## a free-standing (101) film of 8 cation layers cut from polar orthorhombic (Pca21) Hf0.5Zr0.5O2, polar axis c, Hf and Zr in alternate planes, with 1 × (O added as a peroxide) on each face per 37 Å² cell
PBEsol on r2SCAN+rVV10 geometries results
remark: not checked against measurements; includes the effect of the field from its faces' net charge; it may have no barrier to the lower form; only metastable
slab energy in excess of the bulk crystal and free O2 at 0 K, divided by the total area of both surfaces: 1.630 J/m2
relative energy (references: bulk monoclinic P21/c and free O2, 0 K): 523.2 meV per cation

## Hf0.75Zr0.25O2, tetragonal, S.G. P42/nmc, 3.12% of cation sites occupied by Si, fully relaxed, single Hf23Zr8SiO64 SQS
r2SCAN+rVV10 results
remark: the tetragonal cell is distorted, and is tetragonal only on average
CN_eff(O): 3.1
mean interatomic distance from O to its bonded neighbors: 2.101 Å

## a free-standing (011) film of 8 cation layers cut from polar orthorhombic (Pca21) ZrO2, polar axis c, with 1 × (O replaced by N on the positive face and O replaced by F on the negative face) per 38 Å² cell
r2SCAN on r2SCAN+rVV10 geometries results
remark: not checked against measurements
vacuum level offset ΔE_vac (positive polar face minus negative polar face): -0.21 eV

## N_O with added H near the a-Al2O3/a-InGaZn4O7 interface, depth in a-InGaZn4O7 = 2.2 Å, relative to interface 1
HSE06 results
remark: one site in one model; the passivant doesn't stay bonded at the defect; its depth differs with its charge
total spin magnetic moment (q = +1): 1 μB
Hirshfeld spin moment of the N atom carrying the most spin, charge state +1: 0.70 μB

## aqueous conversion of [Ti(C6H4O2)(OH)(H2O)4]⁺ (pentagonal bipyramidal, singlet, ligand bound by 2 phenolic O) to [Ti(C6H4O2)(OH)(H2O)3]⁺ (octahedral, singlet, ligand bound by 2 phenolic O), balanced by liquid water; ligand, in any protonation state: catecholate
ωB97M-V/SMD//B3LYP-D4 with no outer waters results
remark: not checked against measurements
ΔG⦵ at 25 °C: -10.4 kJ mol⁻¹

## diamond (carbon), Au on a lattice site, charge -1, spin 1, about C3v symmetry, nucleus: Au with 6 C at 1.89 to 2.54 Å, part of the defect and with the most spin
PBEsol on HSE06 geometries results
Voronoi atomic spin population ρ: 0.455 electrons

## boron arsenide (No. 216), (001)[100] shear loading, all other σij = 0
RPBE results
true (Cauchy) shear stress when sheared by 42%: 30.7 GPa

## 4H-SiC (space group P6₃mc) with 1.56% of the C atoms replaced by Tl (7.6×10²⁰ cm⁻³), r2SCAN cell dimensions of the dopant-free crystal, periodic neutral dopants, h site 4-fold coordinated by Si, local point group 3m, spin-orbit effects excluded
HSE06 on r2SCAN geometries results
remark: not checked against measurements; another form is close in energy, and other methods may prefer it
calculated mean energy of the third-lowest minority-spin impurity band in the gap (above the valence band edge): 2.23 eV
calculated bottom of the third-lowest minority-spin impurity band in the gap (above the valence band edge): 2.19 eV
calculated top of the third-lowest minority-spin impurity band in the gap (above the valence band edge): 2.34 eV
filling of the third-lowest minority-spin impurity band in the gap: 25 %
share on Tl of the third-lowest minority-spin impurity band in the gap: 31 %
share on Tl's neighbors of the third-lowest minority-spin impurity band in the gap: 26 %

## bare TiN (100) substrate, C atom (in C4H12NSi; bonded to 3 H and C; one of 2 alike) of the adsorbed product of the step SiH2(NEt2)2 → SiH2(NEt2)* + NEt2*, surface coverage 0.86 nm⁻²
r2SCAN+rVV10 results
remark: the program warned about the relaxation's electronic state; the product may have lower forms
d_min(C–H): 1.09 Å
distance from C to its farthest bonded H neighbor: 1.10 Å
C-C bond distance: 1.52 Å
height relative to the topmost heavy atom of the surface before adsorption: 3.2 Å

## SiMe3(NMe2) adsorbed on Si(111), with one OH on each top Si atom, undissociated, 0.87 molecules/nm²
ωB97M-V//r2SCAN+rVV10 results
remark: not checked against measurements; an idealized termination
adsorption energy, negative when adsorption is favourable: -0.72 eV

## hydroxylated hexagonal La2O3(0001), with 10.0 OH per nm², band of the bend of OH bonded to Hf and two La (the 4th highest in wavenumber of 4 such; one mode per cell) at the reacting site before the step O-HfCl3* + H2O → O-HfCl2(OH)* + HCl (earlier: HfCl4 binds at O-H and loses Cl as HCl), 1.2 nm² cell
r2SCAN+rVV10 results
remark: such values missed their lab check in r2SCAN+rVV10; one of several forms of this termination; less sure, as it couples to atoms that were held
ν̃_harm: 560 cm^-1

## SiH4 adsorbed on Si-terminated IrSi(011) (b < a < c) precovered with 8.9 Cl nm⁻², supercell area of 1.57 nm²
optB88-vdW//rev-vdW-DF2 results
remark: the same calculation in rev-vdW-DF2 missed its lab check on clean surfaces; an adsorbed state may be short-lived
ΔE_ads relative to the clean surface (positive = weaker adsorption): 0.01 eV

## rhodium silicide (No. 62), vacancy-mediated migration of Co, Si sublattice, paired with V_Si, lattice parameters b < a < c
r²SCAN results
remark: this method missed its lab check
activation energy for diffusion with a frozen-in vacancy concentration: 0.45 eV

## wurtzite gallium nitride (No. 186), P on the N site next to a F interstitial, μ_tot(q = +3) = 0 μB, μ_tot(q = +2) = 1 μB, q = +2 in a metastable atomic configuration
HSE06 results
remark: it has rearranged away from the named sites; one charge is never the lowest (negative U)
(+3/+2) thermodynamic transition level above the valence band edge: 2.38 eV
(+3/+2) thermodynamic transition level below the conduction band edge: 0.84 eV

## monoclinic hafnium oxide (No. 14), C on the O site next to La on the Hf site, charge -2, spin 1/2, on the O site with 4 Hf at a mean 2.20 Å, about C1 symmetry, nucleus: O with 4 Hf at 2.09 to 2.34 Å, 2.65 Å from the atom with the most spin
DD-PBE0 on HSE06 geometries results
remark: the sign means little, as η is near 1
¹⁷O CQ: -0.86 MHz

## wurtzite AlN (P63mc), Pd on Al's site, charge +1, spin 1, about C3v symmetry, nucleus: N with 4 Al at 1.87 to 1.90 Å, 4.79 Å from the atom with the most spin, mean of 6 alike
HSE06 results
¹⁴N A-tensor eigenvalue of smallest magnitude: 0.52 MHz
intermediate-magnitude principal value of the ¹⁴N hyperfine tensor: 0.53 MHz
largest-magnitude principal value of the ¹⁴N hyperfine tensor: 2.33 MHz
core-polarization contribution to the ¹⁴N isotropic hyperfine coupling constant: -0.54 MHz